Calculated properties

pyrite-type Se₂Zn, bromine substitutional on selenium (BrSe), 1 out of 16 by PBEsol => total spin magnetic moment of the cell 0.998 Bohr magnetons, maximum spin magnetic moment on a single atom 0.366 Bohr magnetons
cubic NSc, carbon substitutional on nitrogen (CN), 1 out of 16 by PBEsol (remark: doubtful: the moment doesn't fit the electron count, so bands are partly filled on this k-mesh) => total spin magnetic moment of the cell 0.778 Bohr magnetons, maximum spin magnetic moment on a single atom 0.128 Bohr magnetons
Cd₃S₂Te in #156, bismuth substitutional on tellurium (BiTe), 1 in every 4, with -3% equibiaxial strain parallel to (0001) in the ordered crystal's frame by vdW-DF (remark: doubtful: the moment doesn't fit the electron count, so bands are partly filled on this k-mesh) => total spin magnetic moment of the cell 0.662 Bohr magnetons, maximum spin magnetic moment on a single atom 0.290 Bohr magnetons
ilmenite-type AsLiO₃, neutral arsenic vacancy (VAs), 40 atoms per supercell by LDA => total spin magnetic moment of the cell 5.001 Bohr magnetons, maximum spin magnetic moment on a single atom 0.536 Bohr magnetons